Task: estimate the DFT-PBEsol result for Co9NbTaTi (P4mm, no. 99) (+3% biaxial strain in the (110) plane).
Answer: density of states within about 0.4 eV of the Fermi level 1.243 states/eV per atom, energy relative to the unstrained cell 30.86 meV/atom and mean in-plane stress, positive in tension 14.04 GPa

Q: What does MACE-MPA-0 (machine-learned potential) give for GePbC (P3m1, no. 156)?
A: The volume is 19.8 Å³ per atom.